Computed values

At the RPBE//r2SCAN+rVV10 level, the reaction O-Co(C5H5)* + H2S → O-Co(SH)* + CpH (co-reactant's ligand exchange; following O-H* + CoCp2 → O-Co(C5H5)* + CpH; the grafted Co is bonded to one O and one OH of the surface) on silanol-terminated SiO2(101) in the α-cristobalite structure, α_OH = 4.9 OH/nm² (single silanols only) (1.63 nm² cell) (remark: not checked against measurements; its electronic state is in doubt; the reference surface isn't in its lowest form) shows a ΔE_ads before reaction (negative if bound) of -0.63 eV, a reaction energy from separated reactants to separated products of 0.11 eV, an energy of the separated products relative to the separated reactants, at the best site found of 0.04 eV and a reaction energy ΔE, separated reactants → adsorbed products (before desorption) of -0.46 eV.